DFT results

DFT (PBEsol) gives a neutral vacant Na site (VNa) in NaLiBe2P2 (space group P-3m1, trigonal) (54-atom supercell, referenced to the pure elements) a formation enthalpy of 2.3 eV.
HSE06 hybrid DFT predicts that a neutral P vacancy in Ca2Au2PSb (space group P3m1) (24-atom cell, from the pure elements) (remark: doubtful: it includes the strain energy of another functional's geometry) has a formation enthalpy of 2.2 eV.
PET-OMAD-S (machine-learned potential) gives a neutral Ir-on-Ti antisite (IrTi) in Ti3Ir2Zn3 (space group P-62m, hexagonal) (24-atom supercell, referenced to the pure elements) a formation enthalpy of 1.2 eV.
AM05 gives a neutral Ge vacancy in La2GeMoO8 (space group I-4) (48-atom cell, from the pure elements) (remark: doubtful: it includes the strain energy of another functional's geometry) a formation enthalpy of 11.3 eV.
PET-OMat-S (machine-learned potential) gives a neutral Fe vacancy (next to 8 Fe) in Fe7Pt (space group Im-3m) (32-atom cell, Pt-rich) a formation enthalpy of 2.0 eV.
DFT (PBEsol) predicts that a neutral Sr interstitial in Ba4Sr5Ir (space group I4/mmm) (30-atom cell, from the pure elements) has a formation enthalpy of 1.4 eV.
SevenNet-0 (machine-learned potential) predicts that the neutral In self-interstitial (In_i) in Au14ZnIn (space group P4/mmm, tetragonal) (32-atom supercell, referenced to the pure elements) (remark: doubtful: the cell, or its vacuum, may be too small for this result) has a formation enthalpy of 1.2 eV.
MS2 predicts that a neutral vacant Cd site (VCd) in OsCd2C6N6 (space group P-31m, trigonal) (30-atom supercell, referenced to the pure elements) (remark: doubtful: it includes the strain energy of another functional's geometry) has a formation enthalpy of 5.1 eV.
r2SCAN meta-GGA predicts that a neutral Pb-on-Fe antisite (PbFe) in LiFePb2O6 (space group R3, rhombohedral) (40-atom supercell, referenced to the pure elements) has a formation enthalpy of 2.2 eV.
HSE06 hybrid DFT predicts that a neutral Cu vacancy in Ni2CuAl2 (space group R3m) (35-atom cell, from the pure elements) (remark: doubtful: it includes the strain energy of another functional's geometry) has a formation enthalpy of 1.3 eV.
r2SCAN meta-GGA gives a neutral Zr-on-Hf antisite (ZrHf) in ordered Hf0.25Zr0.75 (space group Pmm2, orthorhombic) (in the hafnium-rich limit, using a cell of 32 atoms) a formation enthalpy of 0.0 eV.
PET-OMat-S (machine-learned potential) predicts that a neutral vacant Se site (VSe) in Cd6SSe2Te3 (space group P-4m2, tetragonal) (24-atom supercell, referenced to the pure elements) has a formation enthalpy of 2.2 eV.